Simulation summary

gaseous AuCl(PH3), name: chloro(phosphine)gold; ωB97X-D3(BJ); Hirshfeld charge of the gold atom: 0.15 e; Hirshfeld charge of the chlorine atom: -0.39 e; Hirshfeld fragment charge q(phosphine): 0.24 e
uncoated Cu2O(111) substrate, ordered monolayer of the carboxylic acid C5H10O2 (R-COOH → RCOO* + H*, R = butyl, H* on a surface anion), areal density 4.84 nm⁻², 3-molecule supercell; rev-vdW-DF2 (remark: this kind of calculation missed its lab check; such changes were mostly too negative; a non-stoichiometric surface may be more stable; not every molecule is bonded to the surface; protons moved, so the layer isn't quite the equation's product; includes a rearrangement of the surface); WF shift vs. uncoated substrate (flat-band vacuum-level step): -1.21 eV
a-SiO2 (4.1 OH/nm²), reaction APTES → SiC9H23NO3(H)* (in which the surface's O-H bond parts, with what it took from the surface in brackets; APTES = (3-aminopropyl)triethoxysilane), 1.45 nm² surface unit cell; HSE06-D3(BJ)//r²SCAN+rVV10 (remark: not checked against measurements; one patch of a glass that a learned potential made; the slab has a lower form); final-state energy with products adsorbed, relative to reactants at infinite separation: -2.03 eV
O at the Σ7(321)[-111] symmetric tilt GB in bcc Mo, areal solute density 1.08 atoms/nm²; DFT-r2SCAN (remark: this method missed its lab check); minimum segregation energy over all sites, relative to the most stable bulk Mo site (negative if bound): -2.42 eV
the reaction CH3C(C)C(C)CH* + O* → CH2C(C)C(C)CH* + OH* on Ru(10-11); harmonic transition-state theory on rev-vdW-DF2 (remark: this method missed its lab check on barriers; the barrier may be too low, as DFT didn't follow the whole path); lg(k_f/s⁻¹) at 200 °C, site-normalised, unit coverages: 0.4; lg(k_f/s⁻¹) at 300 °C, site-normalised, unit coverages: 2.5; lg(k_f/s⁻¹) at 400 °C, site-normalised, unit coverages: 4.0; log10 of the reverse reaction rate per site in s⁻¹ at unit coverages and 300 °C: 5.6
bare (111)-oriented copper surface, surface Cu atom (bonded to 2 H and 9 Cu; 0.1 Å above the adsorbate-free surface's top heavy atom) beside reacted GeH2 (split into Ge (on Cu) and 2 × H (on Cu)), θ = 1.14 nm⁻²; RPBE ΔSCF on r²SCAN+rVV10 geometries (remark: its lab check passed, but had no case like this; other products may be lower); Cu 2p3/2 core-level binding energy (CLBE, Fermi-level reference, aligned to one measured peak): 932.86 eV; copper 2p3/2 core-electron binding energy shift (ΔCEBE) from the same level in the substrate: 0.05 eV
gaseous SiCl3(NMe2), name: trichloro(dimethylamino)silane; ωB97M-V//ωB97X-D3(BJ); chlorine 3p content of the orbital containing the added electron in the relaxed negative ion: 35 %; silicon 3s content of the orbital containing the added electron in the relaxed negative ion: 26 %; silicon 3p content of the orbital containing the added electron in the relaxed negative ion: 26 %; weight of the relaxed anion's excess-electron orbital outside the span of the occupied free-atom shells: 4 %; r.m.s. radius of the attached electron's orbital in the geometry-optimised anion: 2.1 Å
reduced-density amorphous InGaZnO4 (ρ = 5.24 g cm⁻³), O atom (bonded to 2 In and 2 Zn; 2.69 Å from the defect) at interstitial H (charge -1; as H on metal; nearest metals Ga at 1.6 Å, Zn at 1.8 Å, Ga at 3.0 Å, Zn at 3.2 Å and Ga at 3.3 Å); LAK on r²SCAN geometries (remark: such values missed their lab check; a learned potential made the glass; usually not the lowest form at this charge); ¹⁷O QCC (C_Q): -2.36 MHz